At the r2SCAN level, the (110) face of CaAl3 (No. 221) shows a surface energy σ of 0.7 J/m^2.
At the r2SCAN level, the (10-17) face of CdHfO3 (No. 148) shows a surface energy σ of 0.9 J/m^2.
At the r2SCAN level, the (111) surface of Pd3Se4 (Fd-3m) shows a surface energy σ of 0.5 J/m^2.
According to r²SCAN+rVV10, the (010) surface of Cs2GeCl4 (P21212) has a surface energy σ of 0.2 J/m^2.
According to r²SCAN+rVV10, the (211) face of garnet-type Sr3In2Ge3O12 (remark: may be polar) has a surface energy σ of 1.9 J/m^2.
At the r²SCAN+U+rVV10 level, the (11-23) face of CsCu5O3 (No. 166) (remark: perhaps lowered by a distortion) shows a surface energy σ of 0.7 J/m^2.
At the r2SCAN level, the (100) face of LaSc2TlN (No. 123) shows a surface energy σ of 1.1 J/m^2.
According to r2SCAN, the (010) surface of HfSn4O10 (Cmmm) has a surface energy σ of 1.4 J/m^2.
At the r2SCAN level, the (110) face of filled skutterudite KRu4Sb12 shows a surface energy σ of 0.9 J/m^2.
According to r2SCAN, the (001) face of TiTaMo (No. 107) has a surface energy σ of 2.0 J/m^2.
According to r2SCAN, the (101) face of Ag3Cd2ScSn12Te18 (No. 10) has a surface energy σ of 0.2 J/m^2.
At the r²SCAN+rVV10 level, the (110) face of Ca8O7(O2) (No. 71) shows a surface energy σ of 0.7 J/m^2.
According to r2SCAN, the (11-21) face of SrCu2Al3 (No. 191) has a surface energy σ of 1.2 J/m^2.
According to r²SCAN+rVV10, the (001) face of KNiVS4 (No. 136) (spin-restricted) has a surface energy σ of 0.3 J/m^2.
According to r2SCAN, the (10-12) face of CuZr2N3 (No. 194) has a surface energy σ of 1.8 J/m^2.
According to r2SCAN, the (101) face of BaAcSiO3N (No. 14) has a surface energy σ of 1.0 J/m^2.
According to r2SCAN, the (311) face of TiRhSn (No. 216) has a surface energy σ of 1.3 J/m^2.
According to r2SCAN, the (110) face of Cs2SnTeSe2 (No. 12) has a surface energy σ of 0.1 J/m^2.
According to r2SCAN, the (001) face of Hf3Co2CuInSb2 (No. 44) (spin-restricted) (remark: may be polar) has a surface energy σ of 2.0 J/m^2.
According to r2SCAN, the (010) surface of Li2Mg2Nb5Ir5Zn4Ga2 (Imm2) (remark: may be polar) has a surface energy σ of 1.9 J/m^2.
At the r2SCAN level, the (111) face of Cs2SrI4 (No. 55) shows a surface energy σ of 0.1 J/m^2.
At the r2SCAN level, the (10-10) face of CoPt2Sn3 (No. 194) shows a surface energy σ of 1.1 J/m^2.
At the r2SCAN level, the (101) surface of Cu6Al19Se32 (P-42m) shows a surface energy σ of 0.5 J/m^2.
At the r2SCAN level, the (100) face of Ti3O5(OH)2 (No. 8) shows a surface energy σ of 0.3 J/m^2.